According to M11, IrSbTe (space group P213) has a calculated smallest direct gap of 5.925 eV.
According to HSE06, ordered Lu₂Te₀.₅S₂.₅ (space group #6) has a volume of 25.8 Å³ per atom.